Calculated properties

HfO2: monoclinic HfO2 with 3 O added, in charge state −2, structure b6f5c7 by r²SCAN -> energy change from the start -0.59 eV
L10 PtZn, (110)-oriented surface by GGA-PBE -> E_vac − EF 4.67 eV